Computed values

compound & case & method & instantaneous restoring force experienced by F at time 6.88 fs [eV/Å] & instantaneous restoring force experienced by F at time 15.16 fs [eV/Å] & instantaneous restoring force experienced by F at time 24.16 fs [eV/Å] & instantaneous restoring force experienced by F at time 36.16 fs [eV/Å] & instantaneous restoring force experienced by F at time 51.16 fs [eV/Å] & instantaneous restoring force experienced by F at time 67.66 fs [eV/Å] \\
\hline
Si(111) with an on-top H monolayer (one per top Si) plus an additional 0.9 HF per nm² & recoil ejection of F from the surface, kick along the outward normal to the F atom, which has 1 F-Si bond to the surface and is outermost, 1.15 nm² cell at 0 K, one trajectory after a recoil of 6.616 eV & r²SCAN molecular dynamics & 3.82 & 2.88 & 2.07 & 1.04 & 0.46 & 0.29 \\